Q: What does transition-state theory on rev-vdW-DF2//r2SCAN+rVV10 give for methylsilane adsorbed on dimerized (100) face of Si0.5Ge0.5 (2×1 reconstruction, every dimer atom singly H-terminated) (A = 1.22 nm², P = 10 Pa) (remark: not checked against measurements; one random arrangement of the alloy)?
A: The lg θ_eq for molecular adsorption at 250 °C, with no reactions considered is -9.0.

Task: estimate the r2SCAN-D4//ωB97X-D3(BJ) result for the gas-phase dissociative electron attachment e⁻ + SiMe2(OEt)2 → SiMe(OEt)2 + CH3⁻ (remark: not checked against measurements).
Answer: thermodynamic threshold (T = 0 K) 3.86 eV

Task: estimate the ωB97M-V//ωB97X-D3(BJ) result for the gas-phase dissociation NiF(dmap)⁻ → NiF⁻ + dmap (dmap: 1-dimethylamino-2-propoxo) (remark: not checked against measurements; a ground state's spin is unsure; an electronic state is unsure).
Answer: 0 K dissociation energy 3.92 eV

Task: estimate the r2SCAN+rVV10 result for the band of the rock of CH3 bonded to Si (mixed with the antisymmetric Si-C stretch of CH3 bonded to Si; the 2nd highest in wavenumber of 3 such; 2 modes per cell) at the reacting site after the step O-H* + SiMe3(NMe2) → O-SiMe3* + HNMe2 on dried non-crystalline SiO2 with strained, surface-exposed Si and an areal density of 1.4 free OH per nm² (simulation cell of 1.5 nm²) (remark: one small patch, and a learned potential made the glass; the product may have lower forms).
Answer: participation of the named motion in the band 67 %